{"formula": "V₇Cr", "sg": "I4/mmm", "case": "(100) surface, d_slab = 4.2 Å", "xc": "PET-OMat-S (machine-learned potential)", "γ_surf [J/m^2]": 2.48}
{"formula": "Y₂FeNiGe₄", "sg": "Amm2", "case": "(010) surface, d_slab = 4.1 Å", "xc": "MACE-MPA-0 (machine-learned potential)", "remark": "doubtful: the cells may differ in a second way, such as a distortion that only some of them made, so their differences needn't come from the stated change", "γ_surf [J/m^2]": 1.10}
{"formula": "CsPdCl₃", "sg": "Ibam", "case": "(110) surface, d_slab = 8.3 Å", "xc": "r²SCAN+rVV10", "remark": "doubtful: it includes the strain energy of another functional's geometry", "γ_surf [J/m^2]": 0.23}
{"formula": "CrIr", "sg": "P4/mmm", "case": "(110) surface, d_slab = 5.6 Å", "xc": "PET-OMat-S (machine-learned potential)", "γ_surf [J/m^2]": 2.92}
{"formula": "ZrCuAl", "sg": "P-6m2", "case": "(11-20) surface, 4.2 Å film", "xc": "DFT-PBEsol", "γ_surf [J/m^2]": 1.91}
{"formula": "L12 TiRh₃", "case": "(111) surface, d_slab = 6.6 Å", "xc": "DFT-PBEsol", "γ_surf [J/m^2]": 2.54}
{"formula": "Ba₂Pd₆GaAl", "sg": "R3̄", "case": "(112̄0) surface, d_slab = 6.6 Å", "xc": "PET-OMat-S (machine-learned potential)", "γ_surf [J/m^2]": 0.86}
{"formula": "Ru₂CoCuAl₄", "sg": "P4mm", "case": "(110) surface, d_slab = 4.2 Å", "xc": "DFT-HSE06", "remark": "doubtful: it includes the strain energy of another functional's geometry", "γ_surf [J/m^2]": 2.05}
{"formula": "iridium trifluoride (IrF₃)", "sg": "R3̄c", "case": "(112̄0) surface, d_slab = 12.4 Å", "xc": "PET-MAD-S 1.6 (machine-learned potential)", "γ_surf [J/m^2]": 1.50}
{"formula": "Ag₆Al", "sg": "R3̄", "case": "(112̄0) surface, d_slab = 11.3 Å", "xc": "DFT-PBEsol", "γ_surf [J/m^2]": 1.19}
{"formula": "Mg₄Pd₂Ag₃", "sg": "P3̄m1", "case": "(101̄0) surface, d_slab = 11.7 Å", "xc": "DFT-PBEsol", "γ_surf [J/m^2]": 1.27}
{"formula": "FeNi₅", "sg": "Cmmm", "case": "(010) surface, d_slab = 10.4 Å", "xc": "MEAM (force field)", "γ_surf [J/m^2]": 1.96}
{"formula": "Li₂MgTiO₄", "sg": "I4̄m2", "case": "(100) surface, d_slab = 4.0 Å", "xc": "DFT-r2SCAN", "γ_surf [J/m^2]": 0.73}
{"formula": "BaMg₂Bi₂", "sg": "I4/mmm", "case": "(101) surface, d_slab = 4.4 Å", "xc": "AM05", "remark": "doubtful: it includes the strain energy of another functional's geometry", "γ_surf [J/m^2]": 0.51}
{"formula": "FePt₄Pd", "sg": "P4/mmm", "case": "(110) surface, d_slab = 7.7 Å", "xc": "PET-OMat-S (machine-learned potential)", "γ_surf [J/m^2]": 1.92}
{"formula": "Co₇Pt₃", "sg": "C2/m", "case": "(110) surface, d_slab = 14.0 Å", "xc": "DFT-r2SCAN", "γ_surf [J/m^2]": 2.40}
{"formula": "YFeSi", "sg": "P4/nmm", "case": "(100) surface, d_slab = 10.0 Å", "xc": "BEEF-vdW", "remark": "doubtful: it includes the strain energy of another functional's geometry", "γ_surf [J/m^2]": 1.79}
{"formula": "V₄Pd₅", "sg": "I4/mmm", "case": "(001) surface, d_slab = 7.4 Å", "xc": "MACE-MPA-0 (machine-learned potential)", "γ_surf [J/m^2]": 1.70}
{"formula": "Au₈Cu", "sg": "I4/mmm", "case": "(001) surface, d_slab = 3.9 Å", "xc": "DFT-PBEsol", "γ_surf [J/m^2]": 1.29}
{"formula": "TiCoNiZn", "sg": "I4̄m2", "case": "(100) surface, d_slab = 5.8 Å", "xc": "PET-OMat-S (machine-learned potential)", "γ_surf [J/m^2]": 2.00}
{"formula": "Y₂ScTe₂", "sg": "P4/mbm", "case": "(100) surface, d_slab = 12.0 Å", "xc": "DFT-PBEsol", "γ_surf [J/m^2]": 0.97}
{"formula": "CoNi₂Te₂", "sg": "Ibam", "case": "(010) surface, d_slab = 15.5 Å", "xc": "MACE-MPA-0 (machine-learned potential)", "γ_surf [J/m^2]": 0.16}
{"formula": "RuPtNi2", "sg": "I-4m2", "case": "(100) surface, 3.6 Å film", "xc": "DFT-r2SCAN", "remark": "doubtful: the cells may be in different spin or electronic states, so their differences needn't come from the stated change", "γ_surf [J/m^2]": 2.35}
{"formula": "InGa₂P₃", "sg": "C2/m", "case": "(100) surface, d_slab = 11.9 Å", "xc": "PET-OMat-S (machine-learned potential)", "γ_surf [J/m^2]": 0.65}